LaLiSTe (R-3m), +1.5% biaxial strain in the (10-10) plane, other dimensions held; DFT-r2SCAN; energy difference ΔE with respect to the unstrained lattice 3.689 meV per atom; average in-plane normal stress (+ tensile, − compressive) 1.366 GPa
L12-ordered PtFe3; DFT-r2SCAN; net magnetization 2.35 μB/atom [experiment: saturation moment per atom 2.2 μB (Cu3Au (L1_2) type, ordered, extrapolated to 0 K, magnetization)]
NaSr2SbO (P4/mmm, #123); DFT-PBEsol; harmonic mean of the directional hole effective masses 0.118 mₑ; GH 38.22 GPa; Young's modulus (Voigt–Reuss–Hill average) 91.25 GPa; elastic tensor component C11 103.8 GPa; elastic tensor component C12 27.76 GPa
TlPbGaCl6 (P3); DFT-PBEsol; atomic volume 26.1 Å³/atom